Calculated properties

We ran r²SCAN on HSE06 geometries on a platinum dopant on a gallium site in wurtzite gallium nitride (charge 0, spin 3/2, about C3v symmetry, nucleus: Ga with 4 N at 1.95 to 1.96 Å, 5.17 Å from the atom with the most spin) and found that its ⁶⁹Ga quadrupole coupling constant is 3.23 MHz and its ∫(ρ↑ − ρ↓) dV over the atom's Voronoi cell is 0.000 electrons.